First-principles data

| Formula | Space group | Method | Incompressibility [GPa] |
|---|---|---|---|
| SnTa3(PO4)6 | R3, no. 146 | r2SCAN | 68 |